Calculated properties

Formula, Case, Functional, Remark, Result
fluorinated (-111) surface of monoclinic HfO2 with 18.3 F atoms per nm², "C atom (bonded to 3 H and C) of intact adsorbed acetic acid, adsorbate coverage of 0.76 per nm²", PBEsol ΔSCF on r2SCAN+rVV10 geometries, "its lab check passed, but had no case like this; the surface is metastable, as it has a lower form; a bond of the surface opens", "C 1s binding energy (referenced to the vacuum level of the adsorbate-free surface, calibrated to one measured line) 291.82 eV"
"Ir(111), with a quarter layer of O in fcc hollows (2×2)", "C atom (in C4F5; bonded to F and C, and to O of the surface) of reacted hexafluorobutadiene (split into F (on Ir) and C4F5 (on Ir and O)), coverage 0.98 per nm²", PBEsol ΔSCF on r2SCAN+rVV10 geometries, "its lab check passed, but had no case like this; other products may be lower", Fermi-referenced C 1s XPS binding energy calibrated to a single measured peak 287.74 eV
gaseous tetraethoxozirconium (Zr(OEt)4), "C atom (bonded to 2 H, O and C; one of 4 alike), molecule in vacuo", r2SCAN ΔSCF on r2SCAN+rVV10 geometries, "its lab check passed, but lacked some of these elements", "C 1s photoelectron peak position on a vacuum-referenced binding-energy scale calibrated with one experimental line 291.78 eV; EB(C 1s) − EB(C 1s of C bonded to 4 H in gas-phase CH4) 0.94 eV; C 1s binding-energy shift excluding final-state relaxation, relative to C coordinated to 4 H in gaseous CH4 1.75 eV; C 1s BE shift due to final-state effects, referenced to C with 4 bonded H neighbors in CH4 vapor -0.81 eV"
amorphous Al2O3 with 7.2 OH per nm², "C atom (in a molecule with no bond to the surface; bonded to H and 2 C; one of 2 alike) of intact adsorbed thiophene, coverage 0.90 per nm²", HSE06 ΔSCF on r2SCAN+rVV10 geometries, "its lab check passed, but had no case like this; one small patch, and a learned potential made the glass; the surface is metastable, as it has a lower form; a bond of the surface opens", "C 1s binding energy (referenced to the vacuum level of the adsorbate-free surface, calibrated to one measured line) 289.65 eV"
bare Rh(111) surface, "C atom (in C4MoO4; bonded to O and Mo, and to Rh of the surface) of reacted Mo(CO)6 (split into C4MoO4 (on Rh) and 2 × CO (on Rh)), adsorbate coverage of 1.01 per nm²", r2SCAN ΔSCF on r2SCAN+rVV10 geometries, "its lab check passed, but had no case like this; other products may be lower", Fermi-referenced C 1s XPS binding energy calibrated to a single measured peak 285.11 eV
pristine C54 TiSi2(001), "C atom (in CO; bonded to O, and to 2 Si and Ti of the surface) of reacted CoCp(CO)2 (split into C5H5Co (on Si and Ti), CO (on Ti) and CO (on Si and Ti)), adsorbate coverage of 0.64 per nm²", PBEsol ΔSCF on r2SCAN+rVV10 geometries, "its lab check passed, but had no case like this; the thin slab distorts; the surface is metastable, as it has a lower form; other products may be lower", Fermi-referenced C 1s XPS binding energy calibrated to a single measured peak 284.04 eV
bare (10-10) face of AlN, "C atom (bonded to 3 H and Ga, and to Al of the surface) of intact adsorbed GaMe3, adsorbate coverage of 1.08 per nm²", r2SCAN ΔSCF on r2SCAN+rVV10 geometries, "its lab check passed, but had no case like this; partly dissociated, with a bond stretched by over 18%; at best metastable, as a reacted form is lower", "C 1s binding energy (referenced to the vacuum level of the adsorbate-free surface, calibrated to one measured line) 288.61 eV"
H-covered Si(100)-p(2×1) with all dimers doubly occupied (one H per dimer Si), "C atom (in C5H6F3O2; bonded to H, O and 2 C) of reacted trifluoroacetylacetone (enol) (turned into C5H6F3O2 (with H from the slab, on Si)), adsorbate coverage of 0.85 per nm²", HSE06 ΔSCF on r2SCAN+rVV10 geometries, "its lab check passed, but had no case like this; other products may be lower", "C 1s binding energy (referenced to the vacuum level of the adsorbate-free surface, calibrated to one measured line) 291.84 eV"
NH2/NH-terminated β-Si3N4(0001) with 6.0 NH2 nm⁻² and 6.0 NH nm⁻², "C atom (in C3H9AlNO; bonded to 3 H and C; one of 2 alike) of the adsorbed product of the step N-AlMe(OiPr)* + NH3 → N-Al(NH2)(OiPr)* + CH4 (earlier: AlMe2(OiPr) monomer binds at N-H and loses Me as CH4), adsorbate coverage of 0.67 per nm²", PBEsol ΔSCF on r2SCAN+rVV10 geometries, "its lab check passed, but had no case like this; the product may have lower forms", "C 1s binding energy (referenced to the vacuum level of the adsorbate-free surface, calibrated to one measured line) 288.77 eV"
amorphous SiO2 with 4.1 F per nm², "C atom (in C4H12HfO4; bonded to 3 H and O; C-O 1.40 Å; one of 3 alike) of reacted Hf(OMe)4 (split into C3H9HfO3 (on O) and CH3O (on Si)), coverage 0.69 per nm²", HSE06 ΔSCF on r2SCAN+rVV10 geometries, "its lab check passed, but had no case like this; one small patch, and a learned potential made the glass; the surface is metastable, as it has a lower form; other products may be lower", "C 1s binding energy (referenced to the vacuum level of the adsorbate-free surface, calibrated to one measured line) 291.95 eV"
clean surface of InGaZnO4 in the amorphous phase, "C atom (bonded to 3 H and N; one of 6 alike) of intact adsorbed ZrCp(NMe2)3, adsorbate coverage of 0.86 per nm²", PBEsol ΔSCF on r2SCAN+rVV10 geometries, "its lab check passed, but had no case like this; one small patch, and a learned potential made the glass; at best metastable, as a reacted form is lower", "C 1s binding energy (referenced to the vacuum level of the adsorbate-free surface, calibrated to one measured line) 290.93 eV"
(0001) face of ruthenium with 25% of its hcp hollows filled by oxygen in a 2×2 superstructure, "C atom (bonded to 2 H, O and C; one of 4 alike) of intact adsorbed Si(OEt)4, adsorbate coverage of 0.99 per nm²", RPBE ΔSCF on r2SCAN+rVV10 geometries, "its lab check passed, but had no case like this; the hole is probably overscreened in this small cell", Fermi-referenced C 1s XPS binding energy calibrated to a single measured peak 286.30 eV
bare (110) face of NiAl, "C atom (bonded to 3 F, and to Al of the surface) of intact adsorbed CF3, adsorbate coverage of 1.08 per nm²", RPBE ΔSCF on r2SCAN+rVV10 geometries, "its lab check passed, but had no case like this; at best metastable, as a reacted form is lower", Fermi-referenced C 1s XPS binding energy calibrated to a single measured peak 288.88 eV
bare (110) face of RuAl, "C atom (bonded to H and 2 C, and to Ru of the surface; one of 4 alike) of intact adsorbed aniline, adsorbate coverage of 1.00 per nm²", r2SCAN ΔSCF on r2SCAN+rVV10 geometries, "its lab check passed, but had no case like this", Fermi-referenced C 1s XPS binding energy calibrated to a single measured peak 284.24 eV
TiN(111) with a complete O monolayer at the would-be N positions and 1/3 ML of H bound to O, "C atom (in C4HF5, which has no bond to the surface; bonded to H and 2 C) of reacted hexafluorobutadiene (split into C4HF5 (with H from the slab, with no bond to the surface) and HF (with H from the slab, with no bond to the surface)), adsorbate coverage of 1.08 per nm²", r2SCAN ΔSCF on r2SCAN+rVV10 geometries, "its lab check passed, but had no case like this; an idealized termination; other products may be lower; a charge-transfer final state, so the main line may lie higher", Fermi-referenced C 1s XPS binding energy calibrated to a single measured peak 285.00 eV
pristine (010) facet of Pnma NiSi (smallest lattice constant b), "C atom (bonded to 3 H and Ga; one of 2 alike) of intact adsorbed GaMe3, adsorbate coverage of 0.89 per nm²", RPBE ΔSCF on r2SCAN+rVV10 geometries, "its lab check passed, but had no case like this; the thin slab distorts; the surface is metastable, as it has a lower form; at best metastable, as a reacted form is lower", Fermi-referenced C 1s XPS binding energy calibrated to a single measured peak 283.22 eV